First-principles data

Compound	Case	Functional	Remark	Result
a-HfO2 (6.7 OH/nm²)	reaction OH* + OctPO3H2 → C8H18O3P* + H2O (with further changes of bonds; OctPO3H2 = octylphosphonic acid), cell footprint 2.39 nm²	ωB97M-V//r2SCAN+rVV10	not checked against measurements; one patch of a glass that a learned potential made; the gaseous product is hardly bound there	ΔE_rxn (separated reactants → adsorbed products) -2.25 eV
pristine W(110)	reaction MoO2(acac)2 → C10H13MoO6* + H* (by C-H scission; MoO2(acac)2 = bis(acetylacetonato)dioxomolybdenum) at a full inhibitor layer of butanethiol (bound by BuSH → C4H9S* + ½ H2; 6.1 per nm²), less one molecule per cell,, cell footprint 1.48 nm²	rev-vdW-DF2//r2SCAN+rVV10	not checked against measurements; an unconfirmed saddle; the reference layer relaxed to a lower form	saddle-point energy relative to the isolated reactants 0.79 eV; activation energy from the adsorbed state 1.59 eV; inhibitor-induced shift in transition-state energy (inhibited minus uninhibited surface, each at its best site) 6.21 eV
clean (100) surface of TiN	full inhibitor layer of (dimethylamino)dimethyl(3,3,3-trifluoropropyl)silane (bound by SiMe2(C2H4CF3)(NMe2) → SiC7H15NF3* + ½ H2), surface cell area 1.78 nm², 1.7 molecules nm⁻²	r2SCAN+rVV10	this layer may not form	largest opening diameter after removal of the most weakly bound molecule 5.2 Å; θ_vdW 0.88; largest opening diameter 2.9 Å; mean vertical distance from the surface to the molecules' topmost atoms 5.8 Å
pristine Ru(0001)	TiBr4 adsorbed on a full inhibitor layer of butanethiol (bound by BuSH → C4H9S* + ½ H2; 5.7 per nm²), lateral cell area 1.57 nm², under 10 Pa of gas	transition-state theory on r2SCAN+rVV10	not checked against measurements; with estimated vibrations	lg θeq for molecular adsorption at 400 °C, with no reactions considered -8.1